Computed values

Formula	Space group	Functional	Average volume per atom [Å³/atom]
TaGd2O5	P21/c	r2SCAN	12.5